{"compound": "Cl-transfer step from adsorbed MoCl2 to the Mo(110) surface, MoCl2* → MoCl* + Cl*", "method": "rev-vdW-DF2", "Mo-Cl bond length in the transition state (breaking bond) [Å]": 2.88, "ν_imag of the transition state (magnitude, slab frozen) [cm-1]": 79, "net Bader charge on the adsorbate in the activated complex [e]": -0.88, "ΔE_ZPE‡ for the forward reaction [eV]": -0.02}
{"compound": "Co-doped antipolar orthorhombic Pbca ZrO2 with 6.25% Co on the cation sites and 3.12% charge-compensating O vacancies on the O sites", "system": "relaxed lattice parameters and positions (zero stress), one Zr30Co2O62 SQS, no configurational averaging", "method": "DFT (LDA)", "remark": "not checked against measurements", "ΔE vs. Pca2_1 [meV per formula unit]": -9.8}
{"compound": "amorphous SiO2 with 4.1 OH per nm²", "system": "reaction [C2F3O2]* + MoO2Cl2 → Cl* + [C2F3O2]MoO2Cl at a full inhibitor layer of CF3COOH (bound by CF3COOH + OH* → C2O2F3* + H2O; 3.4 per nm²), 1.45 nm² cell, gas at 10 Pa", "method": "transition-state theory on rev-vdW-DF2//r²SCAN+rVV10", "remark": "not checked against measurements; one patch of a glass that a learned potential made; the slab has a lower form; with estimated vibrations", "log₁₀ of the net reaction rate per surface site (s⁻¹) at 250 °C, side reactions ignored": -15.4, "log₁₀ of the net reaction rate per surface site (s⁻¹) at 400 °C, side reactions ignored": -12.2, "log₁₀ of the net reaction rate per surface site (s⁻¹) at 550 °C, side reactions ignored": -10.1}
{"compound": "H interstitial near the SiO2/Si(001) interface (model 2)", "system": "0.4 Å into the Si from interface 2, bonded to 2 Si at charge +1, bonded to 1 Si at charge -1", "method": "HISS", "remark": "one site in one model; its depth differs with its charge; the same calculation in HSE06 missed its lab check", "effective correlation energy U for defect charge q = 0 [eV]": -0.03}
{"compound": "H_fcc/Ru(0001) at θ_H = 1", "system": "N atom (in NH3; bonded to 3 H, and to Ru of the surface) of reacted NH2 (turned into NH3 (with H from the slab, on Ru)), adsorbed at an areal density of 0.99/nm²", "method": "r²SCAN ΔSCF on r²SCAN+rVV10 geometries", "remark": "not checked against measurements; other products may be lower", "N 1s CLS relative to N coordinated to 3 H in an isolated NH3 molecule, with the pre-adsorption surface work function added [eV]": -0.54, "initial-state N 1s binding energy shift (vs. N bound to 3 H in gaseous NH3, work function of the adsorbate-free surface added) [eV]": 2.93, "screening contribution ΔE_scr to the N 1s XPS shift from N with 3 H nearest neighbours in NH3 vapour, after adding the surface's pre-adsorption work function [eV]": -3.47}
{"compound": "Si", "space_group": "Fd-3m", "system": "interstitial cobalt atom at a 30° Shockley partial dislocation, Burgers vector 1/6⟨112⟩, line along ⟨110⟩, glide plane (111), core structure: glide set, with its core atoms paired along the line, one defect per 15.4 Å of line", "method": "DFT-r2SCAN", "shortest bond length of Co at the dislocation core in the +1 charge state [Å]": 2.36, "Loewdin partial charge of the cobalt atom at the dislocation core, for overall defect charge +1 [e]": 0.75, "Hirshfeld-projected atomic moment of cobalt at the dislocation core for defect charge +1 [Bohr magnetons]": 1.57, "lowest-energy site to core center distance (q = +1) [Å]": 4.8, "Voronoi excess volume, before segregation, of its most favourable core site at charge +1 [%]": -2.4}
{"compound": "an extra F atom in amorphous Ta4N5", "system": "in one cell, at the most stable site, with nearby atoms Ta 2.23, Ta 2.26, N 2.44, Ta 2.65, Ta 2.73 Å away", "method": "DFT-r2SCAN", "remark": "a learned potential made the glass", "Bader charge on F [e]": -0.82, "approximate partial atomic volume of fluorine [Å3]": -0.2, "max. displacement u_max of the host atoms (reached by N) [Å]": 0.22}
{"compound": "1T-HfS2", "system": "Sn_S", "method": "r²SCAN+rVV10", "remark": "this charge state isn't settled", "minimum Sn–S interatomic distance in charge state +4 [Å]": 2.58, "tin displacement from the lattice site in the +4 charge state [Å]": 1.36, "minimum Sn–Hf interatomic distance in charge state 0 [Å]": 2.95, "tin displacement from the lattice site in the 0 charge state [Å]": 0.54, "minimum Sn–Hf interatomic distance in charge state -1 [Å]": 2.87, "tin displacement from the lattice site in the -1 charge state [Å]": 0.57}
{"compound": "SrTiO3 in the perovskite structure with 1 La and 1 Al substituting for Sr and Ti, respectively, per 4 f.u.", "system": "epitaxial (001) film at a biaxial strain of 0%, most stable of the arrangements tested, P1 structure", "method": "r²SCAN+rVV10", "remark": "not checked against measurements; for one orientation of the dopants", "normalized projection of the VBM onto O atoms": 0.97, "Ti character of the CBM": 0.96}
{"compound": "a-InGaZnO4 (cooling rate 3 K/ps)", "system": "O atom (bonded to 1 Ga and 2 Zn; 3.41 Å from the defect) at interstitial H (charge -1; as H on metal; nearest metals Ga at 1.6 Å, Zn at 2.0 Å, Zn at 2.4 Å, Ga at 3.1 Å and Zn at 3.1 Å)", "method": "DFT-r2SCAN", "remark": "such values missed their lab check; a learned potential made the glass; usually not the lowest form at this charge", "¹⁷O quadrupole coupling C_Q (eQV_zz/h) [MHz]": -3.93, "asymmetry parameter η of the electric field gradient tensor": 0.66}
{"compound": "hydroxylated (10-10) surface of wurtzite ZnO (3.0 terminal OH/nm², 3.0 bridging OH/nm², 3.0 H2O/nm²)", "system": "band of the torsion of OH bonded to Zn (4 modes per cell), simulation cell of 1.3 nm²", "method": "rev-vdW-DF2", "remark": "not checked against measurements", "infrared intensity per cell for polarization perpendicular to the surface [km/mol]": 14}
{"compound": "Al3Hf", "space_group": "I4/mmm", "system": "Al–vacancy pair on the Hf sublattice, tetragonal D0_22-ordered, space group I4/mmm (No. 139)", "method": "PBEsol + transition-state theory with r²SCAN vibrations", "remark": "the same calculation in r2SCAN missed its lab check on diffusion in compounds; its lowest form is 2 × Hf vacancy plus Al interstitial", "base-10 logarithm of the point-defect diffusivity (cm²/s) at 300 °C for migration within the basal plane": -26.9}
{"compound": "gas-phase oxygen atom transfer (OAT) reaction of MoO2Cl2 with CO forming MoOCl2 and CO2", "method": "PBE0-D3(BJ)//ωB97X-D3(BJ)", "remark": "the same calculation in ωB97M-V missed its lab check on transition metals' reaction enthalpies", "ΔrH(298 K) [kJ mol⁻¹]": 15.0}
{"compound": "subsurface interstitial Cl under the Al/Rh-terminated RhAl(110) surface", "system": "1.3 Cl atoms/nm², most stable site 2.15 to 4.3 Å deep", "method": "RPBE on rescaled rev-vdW-DF2 geometries", "remark": "the same calculation in rev-vdW-DF2 missed its lab check on pure metals", "ΔE_abs(Cl) vs. HCl(g) − ½ H2(g) (< 0 exothermic) [eV]": 7.38, "ΔE relative to on-surface Cl [eV]": 8.16}
{"compound": "reaction NiO(dmap)* → NiO* + dmap* on Ni(111)", "system": "dmap: 1-dimethylamino-2-propoxide", "method": "optB88-vdW//rev-vdW-DF2", "remark": "the same calculation in rev-vdW-DF2 missed its lab check; the saddle has no imaginary mode on a rigid slab; DFT didn't follow the whole path", "activation energy (Ea) relative to the adsorbed reactant state [eV]": 1.17}
{"compound": "monolayer α-In2Se3 (tetrahedral side down) sliding over monolayer α-In2Se3 (tetrahedral side up) from the AcBbA BcCaB to the AcBbA CaAbC configuration", "system": "P⊥ = 2 GPa, sites bottom → top, anions uppercase", "method": "DFT (LDA)", "remark": "not checked against measurements; a layer's own planes slip at some shifts, so it may keep its form only by symmetry", "unit-cell parameter frozen at the single-layer value [Å]": 3.982, "change in the electrostatic potential jump, upper minus lower vacuum [mV]": 41.1, "switchable out-of-plane polarization P_2D (half the absolute change in dipole per area) [pC/m]": 0.182}
{"compound": "cubic Y2O3", "space_group": "Ia-3", "system": "C on Y's site, on the 24d site with 6 O neighbours at a mean 2.28 Å", "method": "r²SCAN with HSE06 band edges", "remark": "the host's gap may be too narrow; this method missed its lab check", "(+1/-1) charge transition level above the VBM [eV]": 3.55, "(+1/-1) charge transition level below the CBM [eV]": 2.10}
{"compound": "gas-phase reaction Si(OMe)3(OtBu) → Si(OMe)3 + OtBu", "method": "a collision-limit estimate on r²SCAN-D4//PBE0-D3(BJ)", "remark": "not checked against measurements", "log10 of the upper limit to the high-pressure-limit rate constant (s⁻¹) at 200 °C": -33.9, "log10 of the upper limit to the high-pressure-limit rate constant (s⁻¹) at 300 °C": -24.4, "log10 of the upper limit to the high-pressure-limit rate constant (s⁻¹) at 400 °C": -17.7}
{"compound": "β-Si3N4(0001) with 6.0 NH2 and 6.0 NH per nm²", "system": "band of the N-H stretch of weakly hydrogen-bonded NH bonded to two Si (2 modes per cell) at the reacting site before the step N-H* + MoF6 → N-MoF5* + HF, 1.5 nm² cell", "method": "rev-vdW-DF2", "remark": "such values missed their lab check in r2SCAN+rVV10", "intensity-weighted mean harmonic frequency [cm-1]": 3260}
{"compound": "H3PO4-mediated Ga–N bond scission in aqueous [Ga(OH)3–NH2]⁻ (cluster model for GaN in alkaline media)", "system": "3 additional explicit H₂O, etchant at 1 mol L⁻¹, path starting with binding of the new group at the metal center", "method": "ωB97M-V/SMD//B3LYP-D4", "remark": "this method missed its lab check; includes the metal's uptake of water; the metal may hold too few waters", "electronic energy of the pre-reaction complex with respect to the separated reactants [kJ mol⁻¹]": -163.8, "relative electronic energy of TS1 (Ga–O bond forming, separated reactants = 0) [kJ mol⁻¹]": -157.2, "electronic energy of the intermediate (bond intact, new non-water ligand on the metal) relative to separated reactants [kJ mol⁻¹]": -184.2, "second-step (Ga–N bond scission) transition-state electronic energy relative to the reactants at infinite separation [kJ mol⁻¹]": -145.8, "electronic energy of the post-reactive complex measured from the reactants at infinite separation [kJ mol⁻¹]": -180.1}
{"compound": "3-layer stack of InSe in AbbA BaaB AbbA stacking", "system": "stacking sequence read from the bottom up, capital letters denote anions", "method": "rev-vdW-DF2", "remark": "not checked against measurements", "unit-cell parameter frozen at the single-layer value [Å]": 4.035, "per-interface interlayer cohesive energy [meV Å⁻²]": 15.51, "electrostatic potential step Δφ across the slab (vacuum above minus below) [mV]": 0.0, "out-of-plane polarization P_2D (positive upward) [pC/m]": 0.000}
{"compound": "hydroxylated bixbyite In2O3(111), with 3.4 bridging OH per nm²", "system": "N atom (in C6H18HfN3; bonded to 2 C and Hf; accepting an H bond from O; one of 3 alike) of the adsorbed product of the step O-H* + Hf(NMe2)4 → O-Hf(NMe2)3* + HNMe2, coverage 0.56 per nm²", "method": "r²SCAN+rVV10", "remark": "the product may have lower forms", "shortest N–C bond length [Å]": 1.46, "largest bond length d(N–C) [Å]": 1.47, "d_N-Hf [Å]": 2.19, "H-to-acceptor distance in the hydrogen bond received from oxygen [Å]": 1.61, "height above the topmost non-hydrogen atom of the adsorbate-free surface [Å]": 2.0}
{"compound": "adsorbed HBr on clean anatase-TiO2(101)", "system": "coverage 0.86 per nm², reacted: split into Br (on Ti) and H (on O), 1 Br-H bond opened", "method": "HSE06-D3//r²SCAN+rVV10", "remark": "not checked against measurements; other products may be lower", "E_ads for reactive adsorption from the gas phase (negative if exothermic) [eV]": -1.19}
{"compound": "gas-phase ion-pair formation e⁻ + RhMeF2 → RhMeF⁺ + F⁻ + e⁻", "method": "PBE0-D3(BJ)//ωB97X-D3(BJ)", "remark": "not checked against measurements", "Eth (thermochemical, 0 K) [eV]": 9.62}
{"compound": "wurtzite CoO(0001) with 5.7 bridging OH per nm² (a model of cobalt's native oxide)", "system": "reaction O-H* + HfCl4 → O-HfCl3* + HCl at a full inhibitor layer of acetic acid (bound by AcOH + OH* → C2H3O2* + H2O; 5.7 per nm²), less one molecule per cell,, 1.40 nm² cell, gas at 10 Pa", "method": "transition-state theory on r²SCAN+rVV10", "remark": "not checked against measurements; from a constrained structure, not a true saddle; the products lie above the transition state; with estimated vibrations", "Ea(from adsorbed state, 250 °C) in the Arrhenius rate law [eV]": 0.81, "log₁₀ of the Arrhenius prefactor for the surface reaction starting from the adsorbed state, in s⁻¹, at 250 °C": 13.1, "lg(k/s⁻¹) for the reaction starting from the adsorbed state, 250 °C": 5.4, "log10 of the fraction of impinging molecules that react at 250 °C": 0.0}
{"compound": "acac adlayer on Al/Co-terminated CoAl(110)", "system": "1.6 nm² cell, acac: acetylacetonate", "method": "rev-vdW-DF2", "remark": "the program warned about an electronic state", "work function for an areal density of 0.6 adsorbates per nm² [eV]": 4.45, "q_Bader per adsorbate (average, 0.6 nm⁻²) [e]": -1.94, "work function for an areal density of 1.9 adsorbates per nm² [eV]": 3.85, "q_Bader per adsorbate (average, 1.9 nm⁻²) [e]": -1.96}
{"compound": "lanthanum-doped ZrO2 in the polar Pca2_1 phase, La on 6.25% of cation sites with compensating V_O on 1.56% of O sites", "system": "(111) film, +1% biaxial strain, Zr30La2O63 SQS cell, single domain, axis 1 = long axis, axis 3 ∥ P (fluorite reference)", "method": "DFT-r2SCAN", "remark": "not checked against measurements", "C11 [GPa]": 281, "C22 [GPa]": 343, "C33 [GPa]": 349, "C23 [GPa]": 113, "C13 [GPa]": 82, "C12 [GPa]": 103}
{"compound": "(100) surface of Pca2_1 HfO2", "system": "polar axis c, with water at a chemical potential of -1.0 eV from a free molecule's energy at 0 K, lowest termination found", "method": "r²SCAN+rVV10", "remark": "this method missed its lab check", "surface energy [J/m²]": 1.22}
{"compound": "an O vacancy holding two H in amorphous In-Zn oxide (In:Zn = 1:5)", "method": "HSE06 (relaxed in HSE06)", "remark": "a learned potential made the glass; not checked against measurements; in r2SCAN it would probably ionise first at some sites; a larger cell would probably lower r2SCAN's barrier at most sites", "σ over sites of the lowest single-step Ea (2 M–H → H2, q = 0) [eV]": 0.24}
{"compound": "free-standing ZrO2 slab (parent phase: monoclinic P21/c, orientation: (011), cation layers: 8)", "system": "biaxially strained by -1.5%, no adsorbates", "method": "r²SCAN+rVV10", "remark": "not checked against measurements", "average cation Bader charge in cation layer 1 from the surface (averaged over both surfaces) [e]": 2.59, "average cation Bader charge in cation layer 2 from the surface (averaged over both surfaces) [e]": 2.64, "average cation Bader charge in cation layer 3 from the surface (averaged over both surfaces) [e]": 2.67, "average cation Bader charge in cation layer 4 from the surface (averaged over both surfaces) [e]": 2.67}
{"compound": "(001)-oriented SrRuO3/P4mm-BaTiO3/SrRuO3 heterostructure with SrO-terminated electrodes under short-circuit boundary conditions", "system": "17 cation planes thick, ending in TiO2, cubic perovskite SrRuO3 strained to fit the film, abrupt single-domain model, with Al in place of all the outermost cations at its top interface, polarized toward the top interface, reached by spontaneous reversal from the opposite polarity, at the interface that the polarization points toward", "method": "r²SCAN+rVV10", "remark": "not checked against measurements", "N_contacts/A for Al(film)–Sr(electrode) [per nm²]": 25.4, "minimum Al(film)–Sr(electrode) interatomic distance d_min [Å]": 3.29, "avg. contact length, film Al to electrode Sr [Å]": 3.29, "N_contacts/A for Ba(film)–Sr(electrode) [per nm²]": 6.4, "minimum Ba(film)–Sr(electrode) interatomic distance d_min [Å]": 3.57, "avg. contact length, film Ba to electrode Sr [Å]": 3.57}
{"compound": "Si2H6 on Si-terminated RhSi(011) (MnP prototype, axes b < a < c)", "method": "r²SCAN+rVV10//rev-vdW-DF2", "remark": "the same calculation in rev-vdW-DF2 missed its lab check on binding energies; some starts fell apart, so it may be short-lived", "Gibbs free energy change on adsorption (harmonic) at 200 °C and 10 Pa [eV]": 0.20, "Gibbs free energy change on adsorption (harmonic) at 300 °C and 10 Pa [eV]": 0.46, "Gibbs free energy change on adsorption (harmonic) at 400 °C and 10 Pa [eV]": 0.73}